First-principles data

With HISS, we obtain for a regular C-C bond near the interface of SiO2 on the polar faces of 4H-SiC (model 4) (1.1 Å into the 4H-SiC from interface 1, the Si face, (0001), of 4H-SiC against SiO2) (remark: one site in one model; a metastable level in HSE06; the defect moves or rebonds away from this site; the same calculation in HSE06 missed its lab check) an Et − Ev (+2/+1), 4H-SiC of 1.22 eV.
Calculations on an O vacancy near the interface of Al2O3 on 4H-SiC(0001) (0.5 Å into the amorphous Al2O3 from interface 2, the C face, (000-1), of 4H-SiC against Al2O3, at a site bonded to 1 Al + 1 C) with TASK (remark: one site in one model; a metastable level in HSE06; includes a wider rearrangement of the stack; the carrier is trapped on other atoms nearby; not converged with the cell's size; the same calculation in HSE06 missed its lab check) yield an Et − Ev (0/-1), 4H-SiC of 0.95 eV and an Et − Ev (-1/-2), 4H-SiC of 0.66 eV.